Simulation summary

Mg3Hg2ZnS6 (P3m1) by PET-MAD-S 1.6 (machine-learned potential) -> mean atomic volume 23.3 Å³/atom
alpha-Ta2C (P-3m1) by hybrid DFT (HSE06) -> electronic density of states near the Fermi level (within about 0.2 eV) 0.205 states/eV per atom
WSbO4 (Pnc2) by hybrid DFT (HSE06) -> formation enthalpy -1.56 eV per atom
Zr4NiCu (Cmmm) by DFT (r2SCAN) -> lowest ω_opt(Γ) (< 0 if imaginary) 60.18 cm^-1
NbW3 (Fm-3m) by DFT (LDA) -> C44 118.7 GPa, Poisson's ratio ν_H in the Hill approximation 0.305, longitudinal sound speed in the polycrystalline material 5.298 km/s, transverse elastic wave velocity in the polycrystal 2.805 km/s, Debye characteristic temperature from elastic data 372.9 K
Sc4CSe3 (Cmmm) by WC -> electronic density of states near the Fermi level (within about 0.2 eV) 0.367 states/eV per atom
Mg5S4Te (I-4) by AM05 -> electron effective mass m* 0.23 m_e
MgB2GeO6 (R-3) by DFT (LDA) -> hole eff. mass (directional harmonic avg.) 1.418 m_e
orthorhombic indium vanadate, [010], [001] shear strain component = +1.5% by hybrid DFT (HSE06) -> mean nearest-neighbour (NN) spacing 1.766 Å, shortest O–neighbor distance in the first coordination shell 1.642 Å, longest center-to-vertex distance in the O coordination polyhedron 1.766 Å
Al2BP3 (P3m1), uniaxial strain ∥ [0001]: +1% by DFT (r2SCAN) -> mean atomic volume 17.7 Å³/atom
SrThBr6 (R-3), -2% equibiaxial strain in (0001) by SCAN -> calculated E_gap 4.43 eV
RbCd4P2Sb (R-3m) by DFT-PBEsol -> C44 15.54 GPa, Poisson's ratio ν_H in the Hill approximation 0.289, longitudinal sound speed in the polycrystalline material 3.400 km/s, transverse elastic wave velocity in the polycrystal 1.853 km/s, Debye characteristic temperature from elastic data 206.1 K